First-principles data

r2SCAN+rVV10 predicts that a top Co atom (originally bonded to 5 Cl) carrying 1 Me2amd (the surface has 1 Cl fewer; Me2amd = N,N'-dimethylacetamidinate) on CoCl2(10-14) (1.49 nm² cell) (remark: another spin state is close in energy) has a Bader charge q of the cobalt atom of 1.20 e, a Q_Bader(ligands, total) of -0.43 e, an outward displacement of the Co atom of 0.21 Å, a shortest Co–surface bond length of 2.36 Å and a number of bonds anchoring the cobalt atom to the surface that remain of 4.